Computed values

Formula	Space group	Method	Result
Na3Y(CO3)3	#40	r2SCAN	electron effective mass along the b axis 0.84 mₑ; electron mass parallel to the c-axis 0.91 mₑ; electron effective mass along the a axis 1.3 mₑ
Na3Li5Br8	R-3m	r2SCAN	mn* parallel to the (001) plane 0.36 mₑ; electron mass parallel to the c-axis 0.35 mₑ
C5H8N2S	#63	r²SCAN+rVV10	electron effective mass along the b axis 1.6 mₑ; electron effective mass along the a axis 1.7 mₑ; electron mass parallel to the c-axis 1.7 mₑ
BeNiPdO4	#74	r²SCAN+U	electron effective mass along the a axis 0.61 mₑ; electron effective mass along the b axis 0.78 mₑ; electron mass parallel to the c-axis 0.84 mₑ